MgSe₂Sn₃Te₂ (R3m) by r2SCANh+SOC -> volume per atom 29.2 Å³ per atom
CsRbTe (F-43m) by RS-DDH -> calculated E_gap 3.40 eV
Ag3SbTe4 (I-42m) by r²SCAN (remark: without LO-TO splitting) -> maximum zone-center phonon frequency (no LO-TO splitting) 173 cm-1
Cs₆Fr₂SeTe₃ (Fmm2) by HSE06 -> calculated E_gap 2.40 eV